DFT results

With rMS-RPBEl, we obtain for HgGaAlTe4 [I-4] an energy of formation of -0.36 eV per atom.
Calculations on CrMo3Ru2 [R-3m] (-1.2% biaxial strain in the (11-20) plane) with PBEsol+DMFT yield a largest lasting moment of a d shell in the paramagnet of 0.199 μB, a largest instantaneous moment of a d shell of 1.920 μB and a mass enhancement of the quasiparticles of 1.199.
With AM05, we obtain for monoclinic Pb<sub>6</sub>S<sub>5</sub> [No. 12] a density of states within about 0.4 eV of the Fermi level of 0.190 states/eV per atom.
With SevenNet-l3i5 (machine-learned potential), we obtain for Pb2Sn3HgSe6 [Cm] (on the lattice of Pb2Sn3HgS6) (remark: without LO-TO splitting) a top optical phonon of 165 cm⁻¹.